compound  space group  system  method  remark  result  measured
Ta2CdBa3O9  P-3m1  -  r²SCANh  without LO-TO splitting  top zone-centre optical mode 843 cm^-1  -
Cd2HgTe3  Cmc2_1  (110) facet  r²SCAN+rVV10  -  ionization potential (IP) 5.47 eV  -
CdLuCsTe3  Cmcm  -  Boltzmann equation in r²SCAN+rVV10  -  fraction of the phonon thermal conductivity carried by interband tunneling at 300 K (r2SCAN BTE) 6.35 %; κ_L,max/κ_L,min at 300 K (r2SCAN, BTE) 3.55; minimum principal component of κ_ph(300 K) from the BTE at the r²SCAN level 0.47 W m⁻¹ K⁻¹; mean relative phonon linewidth at 300 K (BTE, r2SCAN) 2.02 %; average lattice thermal conductivity at 300 K from the Boltzmann transport equation with r2SCAN 1.11 W m⁻¹ K⁻¹; average lattice thermal conductivity at 300 K for a grain size of 20 nm (r2SCAN+rVV10) 0.628 W m⁻¹ K⁻¹  -
Mo2ErNaO8  I-4  -  r²SCANh  4f levels left out  calculated E_g (direct) 4.43 eV; calculated SOC-corrected band gap 4.42 eV  Mo2ErNaO8 (tetragonal, I41/a): optical gap = 3.69 eV (ceramic, diffuse reflectance)
Mo2Ta  Fd-3m  -  r²SCAN+rVV10  -  magnetic moment 0.00 μB per atom  -
SnGeSi2  I-42d  -  HSE06  -  calculated E_g (direct) 1.20 eV  -
Fe7Ge4  Cmcm  -  r2SCAN  the magnetic order is undecided  highest magnetic moment on any atom 2.80 μB; net magnetization 1.03 T; Fermi-level spin polarization magnitude 60 %; FM stabilisation energy against the most favourable competing order -1 meV per magnetic atom  -
Ga4SrO7  C2/c  -  r²SCANh  -  magnetic moment 0.00 μB per atom  -
LaBaO  P4/nmm  -  r2SCAN  -  formation energy -2.02 eV atom⁻¹  -
CuZn2GaS4  I-4  -  r2SCAN  -  ion-clamped dielectric constant (r²SCAN) 6.26  -
FeZrSb  F-43m  -  r2SCAN  -  formation energy -0.42 eV atom⁻¹  -
SnAg2SrSe4  I222  -  r²SCAN+rVV10  -  magnetic moment 0.00 μB per atom  -
CdSiP2  I-42d  start: r²SCAN, carriers: electrons  G₀W₀@r²SCAN  -  G0W0 electron effective mass along the lightest direction 0.33 m_e; largest principal electron effective mass (G₀W₀) 0.84 m_e; G0W0 electron density-of-states effective mass 0.45 m_e; assured m*_DOS,e (G₀W₀) 0.45 m_e; electron Fermi-surface complexity factor from one-shot GW 1.1; assured electron complexity factor (G0W0) 1.1  -
perovskite ScTbO3  -  -  r2SCAN  -  B_0 181 GPa  -
Mg3UN4  I4/mmm  -  r2SCAN  -  B_0 163 GPa  -
Li5Fe7O12  C2  -  r²SCAN+U  -  calculated E_g (direct) 1.14 eV  -
Ti2Si  I4/mcm  -  r²SCAN, quasi-harmonic to first order  -  α_V/3 at 300 K (r2SCAN) 7.5 10⁻⁶/K; mean α_L (r²SCAN, 300–1000 K) 8.5 10⁻⁶/K; average Grüneisen parameter at 300 K (r2SCAN) 1.40; isochoric temperature derivative of pressure at 300 K from r2SCAN 3.30 MPa/K  -
HfGe  Pnma  -  r²SCAN+rVV10  -  volume 18.0 Å³/atom  -
Y6TeO12  R-3  (0001) surface  r²SCAN+rVV10  -  surface energy σ 1.14 J m⁻²  -
BiRbO2  C2/c  temperature: 300, mass of: Rb, mass: 300.0  Boltzmann equation in r²SCAN+rVV10, with Rb's mass set to 300  -  relative coherence contribution to the lattice thermal conductivity at 300 K (BTE, r2SCAN, one element's mass changed) 6.01 %; four-phonon contribution to the total scattering rate of heat-carrying phonons at 300 K with one element's mass modified (BTE, r2SCAN) 10.9 %; phonon mean free path at 50% cumulative lattice thermal conductivity at 300 K (BTE, r2SCAN, one element's mass changed) 23.5 nm; BTE-calculated LTC along the a axis at 300 K using r2SCAN with one element assigned a different mass 2.28 W m⁻¹ K⁻¹; phonon thermal conductivity along the b axis at T = 300 K from r²SCAN Boltzmann transport calculations with the mass of one atomic species modified 1.25 W m⁻¹ K⁻¹; κ_ph ∥ c (300 K, phonon BTE, DFT-r2SCAN, modified mass for one element) 3.10 W m⁻¹ K⁻¹  -
ε-InNi  -  -  r²SCAN, from the Fermi surface  -  ⟨ω_p⟩ 5.15 eV  -
TaAs2  C2/m  -  r2SCAN  -  magnetic moment 0.00 μB per atom  -
Cu3AsS4  P-43m  -  linear response in r²SCAN  -  λ_ep 0.25  -
PdCrF6  P-1  -  r²SCAN+U  -  volume 12.0 Å³/atom  -